Calculated properties

Compound	Space group	Functional	Unscreened intraband plasma energy [eV]	Lowest bare plasma energy over all polarisations [eV]	Position of the lowest plasmon resonance [eV]	α_s (opaque sample) [%]	Visible light transmittance of a 10 nm film [%]	Spectral width of the indefinite-permittivity range [eV]
Sc2NS	P63/mmc	r²SCAN	3.84	1.47	14.75	60	43	0.66
HfTiBi4	No. 97	r2SCAN+rVV10	2.39	2.03	16.94	41	14	0.00